orthorhombic O8PbSi3 (space group Immm) | r²SCAN | average nearest-neighbor distance around Si (CN = 6): 1.829 Å